DFT results

Compound	Symmetry	System	Theory	Remark	Result
amorphous Al₂O₃ with 7.2 OH groups/nm²	-	surface O atom (bonded to H and 2 Al; donating an H bond to Cl; 2.4 Å below the adsorbate-free surface's top heavy atom) beside intact adsorbed AlMe2Cl, areal coverage of 0.90 per square nanometer	r2SCAN+rVV10	one small patch, and a learned potential made the glass; the surface is metastable, as it has a lower form; a bond of the surface opens	bond distance R(O–H) 0.98 angstrom; length of the shortest oxygen–aluminum bond 1.78 angstrom; longest O–Al bond length 1.81 angstrom; hydrogen-bond distance from the donated H to the Cl acceptor 2.15 angstrom
InGaZnO₄ (amorphous)	-	Ga atom (bonded to 4 O; 3.36 Å from the defect) at interstitial H (charge -1; as H on metal; nearest metals Ga at 1.9 Å, In at 1.9 Å, Ga at 3.2 Å, Ga at 3.2 Å and Ga at 3.4 Å)	HSE06 on r2SCAN geometries	such values missed their lab check; a learned potential made the glass; usually not the lowest form at this charge; includes a lasting rearrangement of the glass	C_Q(⁷¹Ga) 14.0 MHz
layered hexagonal phase of Al₀.₇₅Sc₀.₂₅N with an yttrium cation fraction of 2.08%, constrained to stay flat	-	stress-free, Al₃₅Sc₁₂YN₄₈ SQS supercell, one configuration	r2SCAN+rVV10	-	Q_Bader(Al), mean 2.51 e; Q_Bader(Sc), mean 1.88 e; Q_Bader(Y), mean 1.95 e; Q_Bader(N), mean -2.34 e
diamond cubic Si	Fd-3m	substitutional vanadium atom, charge 0, spin 1/2, about D2d symmetry, nucleus: Si with 3 Si at 2.35 Å and 1 V at 2.45 Å, 2.45 Å from the atom with the most spin, mean of 4 alike	hybrid DFT (HSE06)	the ground state is unsure; sensitive to the k-mesh	net spin within the atom's Voronoi cell -0.102 electrons; net s-electron spin within the atom's projector augmented-wave sphere -0.011 electrons; net p-electron spin within the atom's projector augmented-wave sphere -0.051 electrons; d-orbital spin population in the atom's PAW sphere 0.004 electrons
gaseous HfCl3(dmp)	-	name: trichloro(3-dimethylaminopropyl)hafnium	ωB97M-V//ωB97X-D3(BJ)	not checked against measurements	vertical IE 9.29 eV; adiabatic ionisation potential (AIP) 8.02 eV; adiabatic electron affinity Eea 0.38 eV; VDE (anion) 1.04 eV
bare W(110) surface	-	reaction Hf(OiPr)4 → C12H27HfO4* + H* (by C-H scission; Hf(OiPr)4 = tetraisopropoxohafnium) at a full inhibitor layer of acetic acid (bound by AcOH → C2H3O2* + ½ H2; 7.4 per nm²), lateral cell area: 1.48 nm²	optB88-vdW//r2SCAN+rVV10	not checked against measurements; from a constrained structure, not a true saddle; the inhibitors move aside, over an unknown barrier	transition-state energy relative to the separated reactants 3.40 eV; transition-state energy relative to the adsorbed state 4.56 eV; inhibitor-induced shift in transition-state energy (inhibited minus uninhibited surface, each at its best site) 6.27 eV
a-Si₃N₄ with 4.3 NH₂/nm² and 4.3 NH/nm²	-	I atom (in a molecule with no bond to the surface; accepting an H bond from N) of intact adsorbed SiH2I2, areal coverage of 0.86 per square nanometer	PBEsol ΔSCF on r2SCAN+rVV10 geometries	its lab check passed, but had no case like this; one small patch, and a learned potential made the glass; the surface is metastable, as it has a lower form; partly dissociated, with a bond stretched by over 18%	I 3d5/2 XPS binding energy referred to the vacuum level of the surface before adsorption and calibrated to a single measured peak 622.27 eV
amorphous SiO₂ with 4.1 OH/nm²	-	reaction O-H* + Zr(NMe2)4 → O-Zr(NMe2)3* + HNMe2 (Zr(NMe2)4 = tetrakis(dimethylamido)zirconium) at a full inhibitor layer of acetic acid (bound by AcOH + OH* → C2H3O2* + H2O; 3.4 per nm²), less one molecule per cell,, supercell area 1.45 nm², p_gas = 10 Pa	transition-state theory on r2SCAN+rVV10	not checked against measurements; from a constrained structure, not a true saddle; one patch of a glass that a learned potential made; the slab has a lower form; with estimated vibrations	lg(r_net / s⁻¹) per site, competing pathways excluded, T = 150 °C 4.1; lg(r_net / s⁻¹) per site, competing pathways excluded, T = 250 °C 3.1; lg(r_net / s⁻¹) per site, competing pathways excluded, T = 350 °C 1.8
interstitial O in amorphous Ga-Zn-O with an Ga/Zn atomic ratio of 1/2	-	where the defect of charge 0 is a peroxide species, first O coordinated to Ga at 1.95 Å and Zn at 2.07 and 2.25 Å, second to Zn at 2.07 and 2.09 Å	hybrid DFT (HSE06)	a learned potential made the glass; not checked against measurements, and a related check on crystals missed; a single hole may be bound too weakly; one site in one model	correlation energy U including structural relaxation -0.25 eV
anatase (TiO₂)	-	(N_{O} + N_{O}) complex, q = +2	DFT (r2SCAN)	such values missed their lab check	mean initial-state O 1s binding energy shift of 4 atoms at 2.7 Å from the defect centre, relative to the pristine crystal 0.20 eV; mean initial-state O 1s binding energy shift of 2 atoms at 3.0 Å from the defect centre, relative to the pristine crystal 0.44 eV; mean initial-state O 1s binding energy shift of 2 atoms at 3.5 Å from the defect centre, relative to the pristine crystal 0.25 eV; mean initial-state O 1s binding energy shift of 4 atoms at 3.7 Å from the defect centre, relative to the pristine crystal 0.18 eV; mean initial-state O 1s binding energy shift of 2 atoms at 4.9 Å from the defect centre, relative to the pristine crystal 0.43 eV
AlN in the flat-layer P6_3/mmc-type hexagonal structure (planarity imposed), with Zn on 12.5% and Si on 12.5% of cation sites	-	stress-free, Al₃₆Zn₆Si₆N₄₈ SQS supercell, one configuration	DFT (r2SCAN)	not checked against measurements	lattice constant a 3.289 angstrom; c-axis lattice constant 4.189 angstrom
triclinic HfZrO₄	P-1	Y_{Zr} center, ordered alloy	DD-RSH-CAM	-	nearest-neighbour Y–O distance, charge state +1 2.17 angstrom; off-center distance of the Y dopant, charge state +1 0.20 angstrom; nearest-neighbour Y–O distance, charge state -1 2.17 angstrom; off-center distance of the Y dopant, charge state -1 0.04 angstrom
Si3Ge (P-4m2) with Sb on 0.694% of the Si sites (2.5×10²⁰ cm⁻³)	-	ordered alloy, periodic array of neutral dopants, site beside 2 Si and 2 Ge, at the undoped r2SCAN lattice, site symmetry mm2, no spin-orbit coupling	LAK on r2SCAN geometries	the same calculation in HSE06 missed its lab check; another form is close in energy, and other methods may prefer it; the sampled k-points may miss some valleys	Fermi energy referenced to the VBM 1.141 eV; m*_opt (electrons) 0.447 m_0; unscreened Drude plasma energy 0.880 eV
the aqueous conversion of [CeCl(H2O)7]²⁺ (square antiprismatic, doublet) to [CeCl(H2O)6]²⁺ (pentagonal bipyramidal, doublet)	-	balanced by liquid water	ωB97M-V/SMD//B3LYP-D4 with 12 explicit outer waters and a learned potential's vibrations	not checked against measurements; unsure by about 10 kJ/mol	change in standard Gibbs free energy at 25 °C 12.0 kJ/mol
added Cu atom in a-SiO₂	-	total charge +1, sample mean over the set of cells	HSE06 on r2SCAN geometries	the same calculation in r2SCAN missed its lab check; a learned potential made the glass	energy barrier to migrate 10 Å from the most stable site 0.61 eV
substitutional Mg at the Nb site 0.7 Å below the Si-terminated NbSi₂(10-12) surface	-	-	r2SCAN+rVV10 on rescaled rev-vdW-DF2 geometries	the same calculation in rev-vdW-DF2 missed its lab check on pure metals	substitutional energy of Mg at the Nb site (μ_Mg and μ_Nb from the pure solids) 1.00 eV; segregation energy relative to the equivalent site 4.1 Å below the surface (negative if this site is favored) -2.11 eV
second transition state of Si-O bond rupture in the wet etching of SiO₂ by aqueous H₂PO₄⁻ (cluster model SiF₃-OSiH₃)	-	3 further explicit waters, etchant at 1 mol/L, associative path; at this point: Si-O forms	ωB97M-V/SMD//B3LYP-D4	-	bond order (Wiberg) of the Si–O linkage to the departing fragment 0.68; IAO charge on the central Si atom 1.98 e; leaving O atom charge (IAO) -1.03 e; Wiberg index for the partially formed Si-O bond 0.07
O vacancy near the amorphous Al₂O₃/amorphous In₃GaZn₂O₈ interface	-	d = 0.6 Å from interface 2 into a-In₃GaZn₂O₈, first shell 1 Al / 1 Ga / 1 In	hybrid DFT (HSE06)	one site in one model; shallow levels aren't counted; a lower structure may be missing	stable charge state across the a-In₃GaZn₂O₈ band gap 2 e
gas-phase reaction Hf(OMe)4(NHMe2) → Hf(OMe)4 + HNMe2	-	-	PBE0-D3(BJ)	not checked against measurements	bond dissociation enthalpy (BDE) at 298 K 69.1 kJ/mol; reaction entropy change at 298 K, 1 bar 156 J/(mol K)
single GeSe sheet adopting the SnS crystal structure	-	at -2% strain along the armchair axis with the other axis held, in a form with no polar shift, on the polar form's lattice	DFT (r2SCAN)	not checked against measurements; the gap closes away from the polar form, so it's sensitive to the k-mesh	energy difference ΔE relative to the polar phase 619.91 meV per 4-atom cell
step in which adsorbed CH₃C(CH)O and adsorbed O react to give adsorbed CH₃C(C)O and adsorbed OH on Cu(111)	-	-	rev-vdW-DF2	this method missed its lab check	activation barrier from reactants adsorbed at infinite separation 1.23 eV
adsorbate-free rutile-type SnO₂(110)	-	etch step HF(g) → F (on 1 Sn) + H (on 1 O) (HF splitting its H-F bond, starting over Sn and O), lateral cell area of 1.29 nm²	RPBE//r2SCAN+rVV10	not checked against measurements; sensitive to the slab's thickness	reaction energy from the separated reactants to the product -1.49 eV
AlN (wurtzite, overall cation-site occupancy: Mg 12.5%, Hf 12.5%, dopants only in every other basal plane)	-	Al₃₆Mg₆Hf₆N₄₈ supercell, cell relaxed to zero stress, no domain walls	hybrid DFT (HSE06)	not checked against measurements	elastic stiffness C11 330 GPa; elastic stiffness C12 134 GPa; elastic stiffness C13 118 GPa; elastic stiffness C33 285 GPa; elastic stiffness C44 99 GPa
OH adsorbed on Si-terminated ZrSi2(021) (axes c < a < b)	-	-	optB88-vdW//rev-vdW-DF2	the same calculation in rev-vdW-DF2 missed its lab check	E_f (vs. H₂O(g), H₂(g)) -1.50 eV